Simulation summary

reaction of H3PO4 with Si(OSiH3)2F–OSiH3 (model compound for SiO2) that cleaves the Si–O linkage in aqueous solution, 1 M etchant, 3 more waters treated explicitly, associative channel by ωB97M-V/C-PCM//B3LYP-D4 (remark: this method missed its lab check) -> free energy of the pre-reaction complex with respect to the isolated reactants at 25 °C 32.0 kJ mol⁻¹, ΔG of TS1 for Si-O bond formation at 25 °C with respect to the separate reactants 52.6 kJ mol⁻¹, G(first intermediate, adduct) − G(separated reactants) at 25 °C 45.5 kJ mol⁻¹, Gibbs free energy of the second intermediate (adduct) relative to the separated reactants at 25 °C 62.6 kJ mol⁻¹, Gibbs free energy change from the separated reactants to the product complex at 25 °C 36.7 kJ mol⁻¹